Calculated properties

With HSE06, we obtain for a lithium-on-gallium substitution in α-GaN (charge q = 0, 2S = 2) (remark: from a small supercell, whose images affect the defect strongly; rough, as its distortion may be an artifact of one k-point) an on-site spring constant k_min of lithium in the most compliant direction of 2.4 eV/Å², a Li self-force constant in the principal direction of intermediate stiffness of 4.2 eV/Å² and an on-site force constant of Li along the stiffest direction of 6.8 eV/Å².